DFT results

Formula, System, Method, Remark, Change in the ferromagnetic slab's spin moment on coating [μB per molecule]
bare Ni(111), "ordered monolayer of the alkyne C20H38 (R-C≡CH → RCC* + ½ H2, R = octadecyl), 5.5 molecules per nm², 2 per cell", optB88-vdW on rev-vdW-DF2 geometries, not checked against measurements; uncertain by about 0.2 μB, -1.2